Computed values

Compound & System & Method & Br-Al separation at the saddle point (bond formed in the reaction) [Å] & Si-F separation at the saddle point (bond formed in the reaction) [Å] & Si-Br separation at the saddle point (bond broken in the reaction) [Å] & F-Al separation at the saddle point (bond broken in the reaction) [Å] & Lower bound on the magnitude of the transition-state imaginary frequency [cm⁻¹] \\
\hline
α-AlF3(01-12) with one added AlF3 unit & ligand transfer F* + SiBr4 → Br* + SiFBr3, which hands Br to the added Al atom (originally bonded to 5 F), 1.92 nm² cell & r2SCAN+rVV10 & 2.40 & 1.81 & 2.63 & 1.83 & 28 \\